Calculated properties

formula & case & functional & remark & Si-H bond distance, charge state 0 [Å] & Si-H stretch harmonic vibrational frequency in the 0 charge state [1/cm] & anharmonic Si–H stretching frequency, charge state 0 [1/cm] & harmonic vibrational frequency of the Si-D stretch, charge 0 [1/cm] & anharmonic Si-D stretching frequency, charge state 0 [1/cm] \\
\hline
V_Si-3H complex near the Si3N4/Si(001) interface & 1.2 Å into the Si from interface 1 & r²SCAN & one site in one model; this method missed its lab check & 1.488 & 2174 & 2094 & 1564 & 1523 \\